[SCAN] Ru₃VHf₂Si₃ (space group No. 38): magnetic moment per atom = 0.2 μ_B/atom